tetragonal CaCoRuGe2 [No. 119] | SCAN | near-Fermi-level density of states (DOS, window half-width ≈ 0.2 eV) 0.565 states/eV per atom
In2AlGaS4 [I-42m], on the lattice of In2AlGaSe4 | r2SCAN | average distance from each atom to its closest neighbor 2.473 angstrom | average S-site bond length (2 nearest neighbors) 2.295 angstrom